Calculated properties

| compound | space group | case | theory | remark | result |
|---|---|---|---|---|---|
| a shorted capacitor of wurtzite Al0.67Sc0.33N (0001) between Mo(110) electrodes | - | 8 cation planes thick, ordered alloy with zigzag chains of the rarer cation, at +1% biaxial strain, bcc Mo strained to fit the film, abrupt single-domain model, planes counted from the interface that the polarization points away from | r²SCAN+rVV10 | not checked against measurements | out-of-plane polar cation-anion offset in cation plane 7 0.48 Å; out-of-plane polar cation-anion offset in cation plane 8 0.51 Å |
| InAs(110) clean surface | - | reaction MeOH → OMe* + H* (dissociative adsorption), 1.57 nm² cell | r²SCAN+rVV10 | - | length of the new H-As bond in the product 1.53 Å; length of the new O-In bond in the product 2.02 Å |
| clean Co(0001) | - | Co atom (bonded to 7 C, and to 2 Co of the surface) of intact adsorbed CoCp(CO)2, coverage 1.19 per nm² | r²SCAN ΔSCF on r²SCAN+rVV10 geometries | its lab check passed, but had no case like this; less sure for a transition metal in a compound | core-level Co 2p3/2 binding-energy shift (relative to the substrate's own line) 0.68 eV; initial-state part of the Co 2p3/2 shift (relative to the substrate's own line) 0.14 eV; final-state (screening) part of the Co 2p3/2 shift (relative to the substrate's own line) 0.54 eV |
| (100) LiF surface | - | ligand transfer F* + Zn(C2H5)2 → C2H5* + ZnF(C2H5), which hands C2H5 to a top Li atom (originally bonded to 5 F), 1.18 nm² cell | rev-vdW-DF2//r²SCAN+rVV10 | r2SCAN+rVV10 missed its lab check on barriers; a higher saddle may lie on the way; no saddle was found | overall barrier (largest rise from any state to a later one, desorption included) 2.85 eV |
| Al(CH3)3_ads → Al(CH3)2_ads + CH3_ads on the Al/Sc-terminated (111) face of Al3Sc (areal density of preadsorbed Sc = 10.3 nm⁻²) | - | 1.16 nm² cell | RPBE//rev-vdW-DF2 | this method puts whole depositions too far uphill; the surface itself rearranges; the program warned about an electronic state | reaction energy (each species adsorbed separately) 0.05 eV |
| Ta | Im-3m | randomly distributed Mo_Ta substitutional defects, 6.0 per 100 lattice sites | GGA-PBEsol | - | density of states at the Fermi level 1.1 states/(eV atom) |
| amorphous InGaZnO_x (In/Ga/Zn molar ratio 1/2/1) | - | O atom (bonded to 2 In, 1 Ga and 1 Zn; 3.54 Å from the defect) at interstitial H (charge -1; as H on metal; nearest metals Ga at 1.6 Å, Ga at 2.7 Å, Zn at 2.7 Å, Zn at 3.0 Å and Zn at 3.3 Å) | r²SCAN | such values missed their lab check; a learned potential made the glass; usually not the lowest form at this charge | quadrupole coupling C_Q of ¹⁷O 4.41 MHz; field-gradient asymmetry η 0.38 |
| Si0.5Ge0.5(100) in which the dimer Si carries OH and the dimer Ge carries H, alternating sides along the row | - | band of the Ge-H stretch of GeH bonded to three Si (one mode per cell) at the reacting site after the step O-H* + SiMe3(NMe2) → O-SiMe3* + HNMe2, 1.2 nm² cell | GGA-PBEsol | not checked against measurements; one random arrangement of the alloy; the product may have lower forms; rough, from few k-points | infrared intensity (per cell, summed over both in-plane directions) 37 km/mol |